Simulation summary

crystal	case	method	remark	minimum He ion energy needed to transfer the threshold recoil energy [eV]	minimum Ne ion energy needed to transfer the threshold recoil energy [eV]	minimum Ar ion energy needed to transfer the threshold recoil energy [eV]	minimum Kr ion energy needed to transfer the threshold recoil energy [eV]	minimum Xe ion energy needed to transfer the threshold recoil energy [eV]	electron energy E_e required to produce the threshold recoil in a head-on elastic collision [keV]
α-Al2O3(0001) surface with 15.3 nm⁻² bridging OH groups	recoil ejection of H from the surface, kick along the outward normal to the H atom, which has 1 H-O bond to the surface and is outermost, 1.37 nm² cell at 0 K	r²SCAN molecular dynamics	not checked against measurements; from the kinematics of one elastic head-on hit from behind, so not a sputtering threshold	8.06	28.6	54.0	110	171	2.38
hydroxylated monoclinic HfO2(001), with 7.6 bridging OH per nm², then modified (OH replaced by F: 0.9 per nm²)	recoil ejection of Hf from the surface, kick along the outward normal to the Hf atom, which has 5 Hf-O and 1 Hf-F bonds to the surface and lies 1.75 Å below the highest atom, 1.06 nm² cell at 0 K	r²SCAN molecular dynamics	not checked against measurements; may be off, as the trajectory didn't conserve energy well; it passes close to another atom; from the kinematics of one elastic head-on hit from behind, so not a sputtering threshold	198	46.5	28.4	19.5	17.4	782
aluminum (111) (clean starting surface, added chlorine coverage 3.6 nm⁻²)	recoil ejection of Cl from the surface, kick along the outward normal to the Cl atom, which has 1 Cl-Al bond to the surface and is outermost, 0.83 nm² cell at 0 K	r²SCAN molecular dynamics	this method missed its lab check on differences between elements' cohesive energies; from the kinematics of one elastic head-on hit from behind, so not a sputtering threshold	11.0	4.36	4.04	4.82	6.01	61.4
tungsten (110) (clean starting surface, added hydrogen coverage 1.2 nm⁻²)	recoil ejection of W from the surface, kick along the outward normal to the W atom, which has 10 W-W and 1 W-H bonds to the surface and lies 1.10 Å below the highest atom, 0.85 nm² cell at 0 K	r²SCAN molecular dynamics	this method missed its lab check on differences between elements' cohesive energies; the free atom's calculated spin isn't the real one's; it probably has to squeeze past another atom; from the kinematics of one elastic head-on hit from behind, so not a sputtering threshold	128	30.0	18.2	12.4	11.0	573